DFT results

cubic Cu [No. 225], Ni_Cu + H_i defect complex, cell with 108 lattice sites, defect–defect distance 3.99 Å, 1 bridging host atom, H 6-fold coordinated to Cu by DFT (r2SCAN) (remark: not checked against measurements) => binding energy of the complex (positive if association is favoured) 0.009 eV